Formula  Space group  System  Theory  Result
Al1 B1 N2  P3m1  ε<sub>biax</sub> = -2.4% in the (0001) plane, all other strains zero  SCAN  ΔE vs. the undeformed cell 20.24 meV/atom; average in-plane normal stress (+ tensile, − compressive) -16.81 GPa
O4 Ru1 Ta1  Cmmm  -  MACE-MPA-0 (machine-learned potential)  G<sub>VRH</sub> 62.00 GPa; Hill Young's modulus E<sub>H</sub> 168.6 GPa; ν<sub>VRH</sub> 0.359; longitudinal sound velocity v<sub>l</sub> (polycrystalline) 5.854 km/s; aggregate shear-wave velocity V<sub>S</sub> 2.743 km/s; θ<sub>D</sub> from the mean sound velocity 405.9 K